Calculated properties

[transition-state theory on r2SCAN+rVV10] RuAl(110) surface carrying 1.0 Br atoms per nm² on its terrace, etch step *Ru + *Br → RuBr(g) (the Ru is an adatom, and takes Br from the terrace), 1.00 nm² cell (remark: not checked against measurements; r2SCAN+rVV10's magnetism here may be an artefact; the products lie above the transition state): base-10 logarithm of the rate constant over the barrier, in s⁻¹, at 25 °C = 9.4, base-10 logarithm of the rate constant over the barrier, in s⁻¹, at 250 °C = 10.7, base-10 logarithm of the rate constant over the barrier, in s⁻¹, at 600 °C = 11.4
[r²SCAN] alpha-alumina, (Zn_Al + C_O) complex, charge +2, C1 symmetry: mean separation of the defect's carbon atom from 2 neighbouring oxygen atoms = 1.434 Å, net μ_spin = 1 μ_B
[PBEsol ΔSCF on r2SCAN+rVV10 geometries] low-cristobalite SiO2 (101) facet terminated by single silanols at 4.9/nm², C atom (bonded to 3 C) of intact adsorbed Sc(MeCp)3, coverage 0.61 per nm² (remark: not checked against measurements; partly dissociated, with a bond stretched by over 18%): core-level C 1s binding-energy shift (relative to C bonded to 3 C and Sc in gaseous Sc(MeCp)3) = -1.07 eV
[r²SCAN] Mo3Al (Pm-3n), unsupported nanowire of diameter 0.56 nm with its axis along [100], made, 8 atoms per repeat, as Al2Mo6 (remark: another spin state competes): density of states at the Fermi level = 0.665 states/(eV atom)